The (110) surface of AgPbSn [Fmmm] (9.9 Å film) was studied in LDA, where its work function Φ equals 4.32 eV. Within PBE, the (100) surface of FeB-type HfSi [Pnma] (3.4 Å film) is found to have a work function Φ of 3.18 eV.